First-principles data

Within r²SCAN+rVV10, 2H-phase WSe₂ (P63/mmc) with 4.17% Os-for-W substitution (dopant concentration 6.7×10²⁰ cm⁻³) (bulk layered crystal, periodic array of neutral dopants, at the undoped r2SCAN+rVV10 lattice, site symmetry mm2) (remark: not checked against measurements) is found to have a lattice strain along c if the cell were freed of -0.052 %, a lattice strain perpendicular to c if the cell were freed of 0.085 %, a linear lattice strain per dopant density of 0.59 Å³ and a calculated change in the band gap from the dopants' lattice strain alone of -0.003 eV. Within r2SCAN meta-GGA, anatase-phase TiO₂ (space group I41/amd) with 0.781% of the O atoms replaced by Cl (4.6×10²⁰ cm⁻³) (periodic array of neutral dopants, at the undoped r2SCAN lattice, site symmetry m) (remark: not checked against measurements; another form is close in energy, and other methods may prefer it) is found to have a lattice strain along c if the cell were freed of -0.114 %, a lattice strain perpendicular to c if the cell were freed of 0.259 %, a linear lattice strain per dopant density of 2.95 Å³ and a calculated change in the band gap from the dopants' lattice strain alone of -0.020 eV.